First-principles data

r2SCAN+rVV10 run on UHf2Se6 [C2/m] finished: site-resolved magnetic moment (U) = 1.97 Bohr magnetons
DFT (r2SCAN) run on Np3PuO8 [Pm-3m] finished: site-resolved magnetic moment (Pu) = 3.68 Bohr magnetons
DFT (r2SCAN) run on MoCrGaC [P-6m2] finished: site-resolved magnetic moment (Mo) = -0.05 Bohr magnetons, site-resolved magnetic moment (Cr) = 1.98 Bohr magnetons, site-resolved magnetic moment (C) = -0.11 Bohr magnetons
DFT (r2SCAN) run on CeRuH4 [Cmcm] finished: site-resolved magnetic moment (Ce) = 0.99 Bohr magnetons
DFT (r2SCAN) run on NiPd3 [Pmm2] finished: site-resolved magnetic moment (Ni) = 1.18 Bohr magnetons
r2SCAN+rVV10 run on KNpGeBr6 [P-31c] finished: site-resolved magnetic moment (Np) = 3.76 Bohr magnetons
DFT (r2SCAN) run on Sc3CuN [Cmcm] finished: site-resolved magnetic moment (Cu) = 0.05 Bohr magnetons
DFT (r2SCAN) run on CoNi4Zn5 [P4/mmm] finished: site-resolved magnetic moment (Co) = 1.61 Bohr magnetons